Formula & Space group & Theory & Density of states within about 0.4 eV of the Fermi level [states/eV per atom] \\
\hline
Hf$_{2}$TaZr$_{3}$N$_{6}$ & #155 & r²SCAN & 0.291 \\